Calculated properties

formula; space group; case; functional; remark; result
amorphous InGaZnO4 of low density (5.24 g/cm³); -; metal with a share of the trapped electrons at an O vacancy (charge 0); LAK on r2SCAN geometries; "such values missed their lab check; a learned potential made the glass; some sites aren't minima in HSE06; some sites include a lasting rearrangement of the glass"; "site-averaged magnitude of the ⁷¹Ga NMR quadrupolar coupling C_Q (26 such Ga sites) 21.2 MHz; ⁷¹Ga QCC magnitude (C_Q), min. of 26 sites where the metal is Ga 9.8 MHz; maximum absolute ⁷¹Ga quadrupolar coupling constant C_Q among 26 sites where that atom is Ga 37.8 MHz; standard deviation (1σ) of the magnitude of the ⁷¹Ga quadrupolar coupling constant C_Q over 26 sites where that atom is Ga 7.4 MHz"
H2O on aluminum-terminated D0₂₃-structured ZrAl3(110); -; -; detailed balance with unit sticking on rev-vdW-DF2; this method missed its lab check on binding energies; "common logarithm of the desorption rate coefficient k_des in s⁻¹ at 200 °C 9.5; common logarithm of the desorption rate coefficient k_des in s⁻¹ at 300 °C 10.4; common logarithm of the desorption rate coefficient k_des in s⁻¹ at 400 °C 11.0"
amorphous In-Ga-Zn oxide (In:Ga:Zn = 3:1:1); -; "O atom (bonded to 3 In and 1 Ga; 3.11 Å from the defect) at an O vacancy holding two H (charge +2; as one H on metal and a hydroxyl; the missing O was bonded to 4 In; nearest metals In at 2.1 Å, In at 2.5 Å, In at 2.6 Å, In at 3.1 Å and In at 3.7 Å)"; LAK on r2SCAN geometries; "such values missed their lab check; a learned potential made the glass"; ¹⁷O quadrupolar coupling constant C_Q -2.16 MHz
gas–solid reaction CoH(PF3)4(g) + 2 SiCl4(g) + 7/2 H2(g) -> CoSi2(s) + 4 PF3(g) + 8 HCl(g); -; -; ωB97M-V with measured sublimation enthalpies and rev-vdW-DF2's formation energy of the solid; this method missed its lab check; ΔH_298K for the reaction 5.50 eV
the transition state of the gas-phase protolysis PtHF5 + H2 → PtH2F4 + HF; -; triplet path, step 2 of 2; ωB97X-D3(BJ); -; "distance between the H and F atoms that become bonded in the reaction 0.94 Å; Mayer bond order of the new H–F bond made by the reaction 0.91"
non-crystalline GeSe; -; reaction Ge-Ge + H2O → Ge-OH + H-Ge of one molecule with one Ge-Ge bond, at one 2.5 Å bond picked as typical, with the attacked Ge bonded to 2 Se and 2 Ge, and the leaving Ge to 2 Se and 2 Ge at angles of 92°, 99° and 144° to the bond, with the molecule beside it, before it reacts; r2SCAN+rVV10; a learned potential made the glass; "Bader charge on the attacked Ge atom 0.53 e; AIM charge on the departing germanium atom 0.52 e; q_Bader(O of the molecule) -1.25 e; net atomic charge of the transferred H from Bader analysis 0.60 e"
aqueous cleavage of the Si-Si bond of SiHF-Si on an edge of a ten-atom silicon cage capped with H, as on a (100) face (a cluster model of silicon), by water (helped by NH3); -; 3 further explicit waters, etchant at 1 mol/L, associative path; ωB97M-V/SMD//B3LYP-D4; "this method missed its lab check; no saddle was found, so a constrained structure stands in for it"; Gibbs free energy of TS2 (Si–Si bond cleavage) relative to the separated reactants at 25 °C 25.1 kJ mol⁻¹
silicon carbide; P63mc, #186; Mg_Si at a 90° Si-core Shockley partial on the (0001) basal plane, 4H polytype, Burgers vector 1/3⟨1-100⟩, line along ⟨11-20⟩, glide plane (0001), core structure: glide set, with the single-period reconstruction, one defect per 12.3 Å of line; r²SCAN; "this method missed its lab check in Si; the clean core has a lower form, which was corrected for"; "defect–dislocation interaction energy, attraction counted as positive, Fermi energy 0.51 eV above the valence band edge 2.89 eV; defect–dislocation interaction energy, attraction counted as positive, Fermi energy 2.07 eV above the valence band edge 1.00 eV"
amorphous ternary oxide containing gallium and zinc in a mole ratio of 5 to 1; -; O atom (bonded to 3 Ga at 1.82 to 2.11 Å), defect-free, quenched sample 5; r²SCAN; "such values missed their lab check; a learned potential made the glass"; "¹⁷O quadrupolar coupling constant C_Q 3.45 MHz; asymmetry parameter of the nuclear quadrupole interaction 0.49"
N_O near the a-Al2O3/a-InGaZnO4 interface; -; 2.6 Å into the amorphous Al2O3 from interface 2, at a site bonded to 2 Al, Fermi level at the VBM of amorphous InGaZnO4, against N2 molecules and O2 molecules; HISS; "one site in one model; includes a wider rearrangement of the stack; an unsure charge correction; its depth differs with its charge; not checked against measurements"; formation energy for a defect charge of +5 -4.76 eV
P-3m1 HfS2 doped with 3.1×10^20 cm^-3 As on S sites (1.04% substitution); -; bulk layered crystal, periodic array of neutral dopants, at the undoped r2SCAN+rVV10 lattice, no spin-orbit coupling; r2SCAN on r2SCAN+rVV10 geometries; "not checked against measurements; the valence band edge is ill-defined"; "calculated centre of gravity of the majority-spin impurity band in the band gap above the top of the valence band 0.06 eV; calculated minimum energy E_min of the impurity-derived majority-spin gap states (vs. VBM) -0.01 eV; calculated height of the majority-spin in-gap dopant band top above the VB edge 0.17 eV; occupied fraction of the impurity-derived majority-spin gap states 100 %; percentage arsenic character of the dopant-induced in-gap band in the majority spin channel 20 %; degree of localisation of the majority-spin in-gap impurity band on the atoms neighbouring As 10 %"
adsorbate-free Co(0001); -; "C atom (bonded to H, 2 C and Ru; C-C 1.42 Å, C-Ru 2.20 Å; one of 6 alike) of intact adsorbed (benzene)(1,3-cyclohexadiene)ruthenium, coverage 1.19 per nm²"; r2SCAN+rVV10; partly dissociated, with a bond stretched by over 18%; "length of the C–H bond 1.08 Å; perpendicular height above the outermost heavy atom of the adsorbate-free substrate 4.6 Å"
tungsten; Pm-3n, #223; A15 structure, in tension along [100], other stresses relaxed; r²SCAN; -; "volumetric strain at a tensile strain of 1% 0.6 %; volumetric strain at a tensile strain of 2.5% 1.5 %; volumetric strain at a tensile strain of 5% 3.1 %; volumetric strain at a tensile strain of 7.5% 4.6 %; volumetric strain at a tensile strain of 10% 6.0 %; volumetric strain at a tensile strain of 12.5% 7.3 %"
silicon (111) surface, initially bare with a (2×2) adatom and rest-atom structure, with 11.7 × 10¹⁴ Cl atoms/cm² adsorbed; -; removal of one surface atom as SiCl2(g), 1.53 nm² cell; RPBE//r2SCAN+rVV10; "not checked against measurements; a rebuilt layer, which a real surface needn't reach; an upper bound"; energy required for removal at the least strongly held site found, any ligands being taken from the surface -0.34 eV
rutile (titanium dioxide); -; Os atom occupying a Ti lattice site, charge 0, spin 1, about D2h symmetry; HSE; -; "total spin population on the O atoms 0.49 electrons; total spin population on the Os atoms 1.44 electrons; total spin population on the Ti atoms 0.07 electrons"
gaseous RuOCl; -; name: chlorooxoruthenium; binary-encounter-Bethe (BEB) theory on G0W0 levels//ωB97X-D3(BJ); "not checked against measurements; a ground state's spin is unsure"; "⟨σ_ion v⟩ for Maxwellian electrons at kT_e = 2 eV 2.9e-16 m³/s; ⟨σ_ion v⟩ for Maxwellian electrons at kT_e = 3 eV 2.4e-15 m³/s; ⟨σ_ion v⟩ for Maxwellian electrons at kT_e = 5 eV 1.5e-14 m³/s; ⟨σ_ion v⟩ for Maxwellian electrons at kT_e = 10 eV 7.6e-14 m³/s"